DFT results

At the r2SCAN level, CoRuAlSi (Pmmm) shows a Co 3d contribution to N(E$_{F}$) in states per eV per Co atom of 0.36, a Ru 4d contribution to N(E$_{F}$) in states per eV per Ru atom of 0.25, an Al 3p contribution to N(E$_{F}$) in states per eV per Al atom of 0.070 and a Si 3p contribution to N(E$_{F}$) in states per eV per Si atom of 0.12.